Crystal, Symmetry, System, Method, Remark, Result
CdCsHgRbSb₂, P3m1, "neutral Rb vacancy, 24 atoms/cell", AM05, doubtful, net spin moment of the cell 0.001 μB; largest spin moment on one atom 0.000 μB
(100) Ge₂Sn surface, I-4m2, "film thickness: 6.3 Å, termination: H", MACE-MPA-0 (machine-learned potential), -, surface energy relative to the bulk and H2 molecules 0.364 J/m²